Computed values

CaMg4Rh (space group Pmma)
functional: DFT (r2SCAN)
real part ε1 of the complex permittivity for 633 nm light: -8.8
optical dielectric constant (imaginary part, 633 nm): 8.7

AlPtRhSc (space group F-43m)
functional: DFT (r2SCAN)
Fermi-level DOS projected onto Sc 3d orbitals (per eV per Sc atom): 0.41
Fermi-level DOS projected onto Rh 4d orbitals (per eV per Rh atom): 1.02
Fermi-level DOS projected onto Pt 5d orbitals (per eV per Pt atom): 0.50
Fermi-level DOS projected onto Al 3p orbitals (per eV per Al atom): 0.44

Al4Ni15Rh (space group P4/mmm)
functional: DFT (r2SCAN)
total magnetic moment per atom: 0.35 μB/atom

CuPtRhSc (space group F-43m)
functional: DFT (r2SCAN)
formation enthalpy: -0.70 eV atom⁻¹

Cl6Re (space group R-3)
functional: hybrid DFT (HSE06)
maximum absolute local magnetic moment on Re (atomic-sphere integration): 0.62 μB

BaSr (space group Fd-3m)
functional: DFT (r2SCAN)
total magnetic moment per atom: 0.00 μB/atom

Al2Ca3Ni4 (space group C2/m)
functional: DFT (r2SCAN)
D(EF): 0.57 per eV per atom

B15CaGd2K7O30 (space group R32)
functional: DFT (r2SCAN)
ab-plane effective electron mass: 0.67 m_0
effective electron mass in the c direction: 0.66 m_0

Sr2Au6ZnGe (space group C2/m)
functional: DFT (r2SCAN)
real part ε1 of the complex permittivity for 633 nm light: -10
optical dielectric constant (imaginary part, 633 nm): 14

Sb2VZr6 (space group P-62m)
functional: DFT (r2SCAN)
Fermi-level DOS projected onto Zr 4d orbitals (per eV per Zr atom): 0.87
Fermi-level DOS projected onto V 3d orbitals (per eV per V atom): 1.00
Fermi-level DOS projected onto Sb 5s orbitals (per eV per Sb atom): 0.005
Fermi-level DOS projected onto Sb 5p orbitals (per eV per Sb atom): 0.080

Li2Np3Se6Tl (space group C2/m)
functional: r2SCAN+rVV10
number of 4p electrons per selenium atom in filled states: 4.6
occupied Se 4p band center relative to the valence band maximum: -3.08 eV

Co4GaGe3Y2 (space group P-4m2)
functional: DFT (r2SCAN)
remark: metallic, and in good metals electrons carry most of the heat
B/G: 2.31
speed of sound (longitudinal): 4.97 km s⁻¹
vt: 2.60 km s⁻¹
average sound velocity: 2.91 km s⁻¹
T_Debye: 345 K
theoretical minimum κL: 0.90 W/m-K